Simulation summary

We ran DFT-r2SCAN on Sr2AgZn3 (Imm2) and found that its Sr 4d projected DOS at the Fermi level (states/eV per Sr atom) is 0.95, its Ag 4d projected DOS at the Fermi level (states/eV per Ag atom) is 0.040 and its Zn 3d projected DOS at the Fermi level (states/eV per Zn atom) is 0.006.